Simulation summary

r²SCAN predicts that Zr4MgN5 (I4/m) has a r2SCAN logarithmically averaged phonon energy ħω_log of 33.7 meV, a clean-limit London penetration depth (r2SCAN) of 41 nm, a ξ0 (clean limit, r2SCAN) of 300 nm, a relative width of the superconducting gap distribution on the Fermi surface (r2SCAN functional) of 68 % and a twice the first moment of the Eliashberg function α²F(ω) in r2SCAN of 907 meV².
r²SCAN gives hexagonal WC (P-6m2) a r2SCAN logarithmically averaged phonon energy ħω_log of 42.5 meV and a twice the first moment of the Eliashberg function α²F(ω) in r2SCAN of 542 meV².
r²SCAN gives Sc6AsSe5 (C2/m) a r2SCAN logarithmically averaged phonon energy ħω_log of 17.5 meV, a clean-limit London penetration depth (r2SCAN) of 63 nm, a ξ0 (clean limit, r2SCAN) of 1278 nm and a twice the first moment of the Eliashberg function α²F(ω) in r2SCAN of 155 meV².
r²SCAN predicts that Ta2Te (P4/nmm) has a r2SCAN logarithmically averaged phonon energy ħω_log of 10.7 meV, a clean-limit London penetration depth (r2SCAN) of 134 nm, a ξ0 (clean limit, r2SCAN) of 10 nm, a relative width of the superconducting gap distribution on the Fermi surface (r2SCAN functional) of 41 % and a twice the first moment of the Eliashberg function α²F(ω) in r2SCAN of 212 meV².
r²SCAN gives Sc2AsSe (P63/mmc) a r2SCAN logarithmically averaged phonon energy ħω_log of 22.4 meV and a twice the first moment of the Eliashberg function α²F(ω) in r2SCAN of 168 meV².
r²SCAN gives ThYAs2 (R-3m) a r2SCAN logarithmically averaged phonon energy ħω_log of 15.6 meV, a twice the first moment of the Eliashberg function α²F(ω) in r2SCAN of 76 meV² and a μ₀H_c(0 K) of 0 mT.
r²SCAN gives 1H-AlCaSi a r2SCAN logarithmically averaged phonon energy ħω_log of 10.9 meV, a clean-limit London penetration depth (r2SCAN) of 62 nm, a ξ0 (clean limit, r2SCAN) of 99 nm, a relative width of the superconducting gap distribution on the Fermi surface (r2SCAN functional) of 65 % and a twice the first moment of the Eliashberg function α²F(ω) in r2SCAN of 230 meV².
r²SCAN predicts that Y5AsS4 (Immm) has a r2SCAN logarithmically averaged phonon energy ħω_log of 15.5 meV, a clean-limit London penetration depth (r2SCAN) of 43 nm, a ξ0 (clean limit, r2SCAN) of 363 nm, a relative width of the superconducting gap distribution on the Fermi surface (r2SCAN functional) of 69 % and a twice the first moment of the Eliashberg function α²F(ω) in r2SCAN of 198 meV².
r²SCAN predicts that ThB6 (Pm-3m) has a r2SCAN logarithmically averaged phonon energy ħω_log of 27.7 meV, a clean-limit London penetration depth (r2SCAN) of 35 nm, a ξ0 (clean limit, r2SCAN) of 8262 nm and a twice the first moment of the Eliashberg function α²F(ω) in r2SCAN of 1239 meV².
r²SCAN predicts that SnSc3N2 (P63/mmc) has a r2SCAN logarithmically averaged phonon energy ħω_log of 28.0 meV and a twice the first moment of the Eliashberg function α²F(ω) in r2SCAN of 246 meV².
r²SCAN predicts that La4P3Br (R-3m) has a r2SCAN logarithmically averaged phonon energy ħω_log of 12.3 meV, a clean-limit London penetration depth (r2SCAN) of 69 nm, a ξ0 (clean limit, r2SCAN) of 789 nm and a twice the first moment of the Eliashberg function α²F(ω) in r2SCAN of 123 meV².
r²SCAN predicts that rock salt LaO (Fm-3m) has a r2SCAN logarithmically averaged phonon energy ħω_log of 15.1 meV, a clean-limit London penetration depth (r2SCAN) of 43 nm, a ξ0 (clean limit, r2SCAN) of 35 nm, a relative width of the superconducting gap distribution on the Fermi surface (r2SCAN functional) of 22 % and a twice the first moment of the Eliashberg function α²F(ω) in r2SCAN of 444 meV².
r²SCAN predicts that Zn3Ni2Sc3 (P-62m) has a r2SCAN logarithmically averaged phonon energy ħω_log of 14.7 meV, a clean-limit London penetration depth (r2SCAN) of 66 nm, a ξ0 (clean limit, r2SCAN) of 135 nm, a relative width of the superconducting gap distribution on the Fermi surface (r2SCAN functional) of 96 % and a twice the first moment of the Eliashberg function α²F(ω) in r2SCAN of 192 meV².
r²SCAN gives TaZr2C (R-3m) a r2SCAN logarithmically averaged phonon energy ħω_log of 9.2 meV, a clean-limit London penetration depth (r2SCAN) of 63 nm, a ξ0 (clean limit, r2SCAN) of 48 nm, a relative width of the superconducting gap distribution on the Fermi surface (r2SCAN functional) of 64 % and a twice the first moment of the Eliashberg function α²F(ω) in r2SCAN of 315 meV².
r²SCAN gives TmRuZn (Pnma) a r2SCAN logarithmically averaged phonon energy ħω_log of 10.8 meV and a twice the first moment of the Eliashberg function α²F(ω) in r2SCAN of 57 meV².
r²SCAN predicts that ZrHf3O (C2/m) has a r2SCAN logarithmically averaged phonon energy ħω_log of 14.8 meV and a twice the first moment of the Eliashberg function α²F(ω) in r2SCAN of 124 meV².